Calculations on a 2D slab of Sn2Ge3S7Se3 with DFT-PBEsol yield an energy of mixing from Sn5S7Se3 and Ge5S7Se3 as such sheets of 16.06 meV/atom.